Crystal, Space group, Method, Result
CaCuO2, P4/mmm, PBEsol, volume per atom 11.5 Å³/atom
Ca2LaS3, P-3m1, LDA, formation energy -2.33 eV atom⁻¹